Computed values

- YB6 (Pm-3m), +3% uniaxial deformation along [111], cell otherwise fixed: PBEsol density of states within about 0.2 eV of the Fermi level 0.123 states/eV per atom, energy relative to the unstrained cell 5.559 meV/atom, uniaxial stress, positive in tension 6.095 GPa
- W8Pt (I4/mmm): SCAN+rVV10 density of states within about 0.2 eV of the Fermi level 0.730 states/eV per atom
- Sr2WAgO6 (C2/m): r²SCAN+rVV10 density of states within about 0.2 eV of the Fermi level 0.291 states/eV per atom
- Pt6MoNb (P4/mmm), (001)-plane biaxial strain: -1.5%: r²SCAN density of states within about 0.2 eV of the Fermi level 0.698 states/eV per atom, spin polarisation near the Fermi level 72.27 %, largest spin moment on one atom 1.864 μB
- CoRu3Sc2 (R-3m), -1% uniaxial strain parallel to [0001]: HSE06 density of states within about 0.2 eV of the Fermi level 0.430 states/eV per atom, spin polarisation near the Fermi level -19.52 %, largest spin moment on one atom 1.861 μB
- NbFeBa2O6 (P4/mmm), initial structure: P4/mmm: PBEsol density of states within about 0.2 eV of the Fermi level 0.262 states/eV per atom, spin polarisation near the Fermi level -41.28 %, largest spin moment on one atom 3.255 μB
- SnRh (P213): WC density of states within about 0.2 eV of the Fermi level 0.288 states/eV per atom
- Ga4Ru2TaTi (P4mm): HSE06 density of states within about 0.2 eV of the Fermi level 0.529 states/eV per atom
- Ga4BN4As (R3m), at 4 gigapascals: r²SCAN+rVV10 density of states within about 0.2 eV of the Fermi level 0.114 states/eV per atom
- Co3Pt2Mn (C2/m): HSE06 (remark: doubtful: the cell isn't fully relaxed) density of states within about 0.2 eV of the Fermi level 0.339 states/eV per atom, spin polarisation near the Fermi level -43.19 %, largest spin moment on one atom 4.182 μB
- SnAl2Mn3 (Cmmm): LDA (VWN) density of states within about 0.2 eV of the Fermi level 0.620 states/eV per atom, spin polarisation near the Fermi level -44.82 %, largest spin moment on one atom 2.244 μB
- InNaAs (C2/m), (001) plane strained biaxially by +1%, remaining dimensions unchanged: PBEsol density of states within about 0.2 eV of the Fermi level 0.104 states/eV per atom, energy relative to the unstrained cell 0.941 meV/atom, mean in-plane stress, positive in tension 0.800 GPa
- Sn2Ag3Pd4 (C2/m), using the Pd4Cu3Sn2 cell parameters: vdW-DF-cx (remark: doubtful) density of states within about 0.2 eV of the Fermi level 0.251 states/eV per atom
- rock-salt NbC (Fm-3m), +2.25% shear strain between [110] and [001]: MS2 (remark: doubtful: the differences between the cells may be largely numerical noise or rounding) density of states within about 0.2 eV of the Fermi level 0.351 states/eV per atom, mean Fermi velocity 8.315 10⁵ m/s
- In3BP4 (Imm2), (001) plane strained biaxially by +2.4%, remaining dimensions unchanged: PBEsol density of states within about 0.2 eV of the Fermi level 0.077 states/eV per atom, energy relative to the unstrained cell 8.633 meV/atom, mean in-plane stress, positive in tension 2.752 GPa
- Ni5IrTaTi (Pmm2), (010)-plane biaxial strain: -1%: r²SCAN (remark: doubtful: the average over energy may be far from the value at the Fermi level itself, and can even change the other way) density of states within about 0.2 eV of the Fermi level 0.300 states/eV per atom